DFT results

Zr3RhC (Cmcm)
functional: r2SCAN
mean Bader atomic volume of zirconium: 15.0 Å^3
mean Bader atomic volume of rhodium: 26.8 Å^3
mean Bader atomic volume of carbon: 14.8 Å^3

BaMg3In9 (C2/m)
functional: r2SCAN
mean Bader atomic volume of barium: 29.5 Å^3
mean Bader atomic volume of magnesium: 8.3 Å^3
mean Bader atomic volume of indium: 31.8 Å^3

CsSrF3 (Pm-3m)
functional: r2SCAN
mean Bader atomic volume of cesium: 37.1 Å^3
mean Bader atomic volume of strontium: 16.4 Å^3
mean Bader atomic volume of fluorine: 18.2 Å^3

Sr4AuGa3 (Pmm2)
functional: r2SCAN
mean Bader atomic volume of strontium: 23.3 Å^3
mean Bader atomic volume of gold: 40.8 Å^3
mean Bader atomic volume of gallium: 37.5 Å^3

Pd2ZnAl6 (C2/m)
functional: r2SCAN
mean Bader atomic volume of palladium: 23.4 Å^3
mean Bader atomic volume of zinc: 15.8 Å^3
mean Bader atomic volume of aluminum: 12.1 Å^3

Y6Ge3AsS2 (C2/m)
functional: r2SCAN
mean Bader atomic volume of yttrium: 15.9 Å^3
mean Bader atomic volume of germanium: 33.8 Å^3
mean Bader atomic volume of arsenic: 33.1 Å^3
mean Bader atomic volume of sulfur: 29.2 Å^3

Sn6SbAs2Te3 (C2/m)
functional: r2SCAN+rVV10
mean Bader atomic volume of tin: 24.2 Å^3
mean Bader atomic volume of antimony: 31.7 Å^3
mean Bader atomic volume of arsenic: 27.1 Å^3
mean Bader atomic volume of tellurium: 35.0 Å^3

Na3Nd2DyTe6 (C2/m)
functional: r2SCAN+rVV10
mean Bader atomic volume of sodium: 10.1 Å^3
mean Bader atomic volume of neodymium: 21.2 Å^3
mean Bader atomic volume of dysprosium: 17.9 Å^3
mean Bader atomic volume of tellurium: 49.3 Å^3

Cs2Re2S5 (R-3c)
functional: r2SCAN+rVV10
mean Bader atomic volume of cesium: 38.1 Å^3
mean Bader atomic volume of rhenium: 13.4 Å^3
mean Bader atomic volume of sulfur: 28.5 Å^3

Sr6MnO8 (Fm-3m)
functional: r2SCAN+U
mean Bader atomic volume of strontium: 17.4 Å^3
mean Bader atomic volume of manganese: 7.5 Å^3
mean Bader atomic volume of oxygen: 16.7 Å^3

NaInP2O7 (P21/c)
functional: r2SCAN
mean Bader atomic volume of sodium: 9.4 Å^3
mean Bader atomic volume of indium: 11.2 Å^3
mean Bader atomic volume of phosphorus: 2.8 Å^3
mean Bader atomic volume of oxygen: 16.2 Å^3

Fr3MnBr5 (I4/mcm)
functional: r2SCAN+U+rVV10
mean Bader atomic volume of francium: 43.6 Å^3
mean Bader atomic volume of manganese: 14.8 Å^3
mean Bader atomic volume of bromine: 43.4 Å^3